DFT results

FeSb (P63/mmc), magnetic ordering: ferromagnetic | GGA-PBE | E_form: 0.0 eV per atom [measured: FeSb (P63/mmc): formation enthalpy = -10 kJ/mol, or -0.0518 eV/atom (298 K)]
VWSe2Te2 (P-6m2) | rev-vdW-DF2 | E_form: -0.4 eV per atom
AgBiO2 (P4mm) | vdW-DF2 (remark: doubtful: it includes the strain energy of another functional's geometry) | E_form: -0.7 eV per atom
PtPd2NiSi4 (Pm) | DFT-LDA (remark: doubtful: it includes the strain energy of another functional's geometry) | E_form: -0.6 eV per atom